Simulation summary

rutile-type CaBr2 (space group P42/mnm), (001) surface, 6.6 Å film | PBEsol+D3 | conduction band minimum below the vacuum level: 2.1 eV
Zn3SSeTe(11-20) surface (space group P3m1, trigonal), 4.1 Å thick film | GGA-PBE | conduction band minimum below the vacuum level: 3.3 eV